First-principles data

- hexagonal Ta4N2PAs (P-6m2, #187), on the lattice of V4N2PAs: GGA-PBEsol mean nearest-neighbor separation 2.159 Å, ⟨dNN⟩ (Ta site, 3-fold coordination) 2.080 Å
- tetragonal InPtCu2 (I4/mmm, #139), on the lattice of Rh2PtIn: r²SCAN mean nearest-neighbor separation 2.774 Å, ⟨dNN⟩ (Cu site, 12-fold coordination) 2.799 Å
- orthorhombic HfTa3C4 (Pmmm, #47), on the lattice of Ta3TiC4: r²SCAN mean nearest-neighbor separation 2.203 Å, ⟨dNN⟩ (Hf site, 6-fold coordination) 2.231 Å
- rhombohedral YLi2RbCl6 (R-3, #148), +5.4% shear strain between [0001] and [1-100]: HSE mean nearest-neighbor separation 2.613 Å, smallest first-neighbour distance of chlorine 2.528 Å, longest Cl bond length in the first coordination shell 2.723 Å
- CH4 (I-43m), at 1 GPa: HSE06+D3 mean nearest-neighbor separation 1.087 Å, smallest first-neighbour distance of carbon 1.087 Å, longest C bond length in the first coordination shell 1.087 Å
- Mn2AlGe (I4mm), +2% uniaxial strain along [110], other dimensions held: r²SCAN mean nearest-neighbor separation 2.425 Å, smallest first-neighbour distance of manganese 2.331 Å, longest Mn bond length in the first coordination shell 2.916 Å
- orthorhombic Al2Mo (Pmmn, #59), on the lattice of TiAl2: r²SCAN mean nearest-neighbor separation 2.752 Å, ⟨dNN⟩ (Mo site, 12-fold coordination) 2.843 Å
- trigonal InRbSbH (P3m1, #156), on the lattice of RbGaSbH: r²SCAN mean nearest-neighbor separation 2.260 Å, d_avg (In site to first-shell neighbours) 1.801 Å